SevenNet-0 (machine-learned potential) predicts that Mo2CoPt5 (space group Amm2) has an energy of formation of -0.33 eV/atom.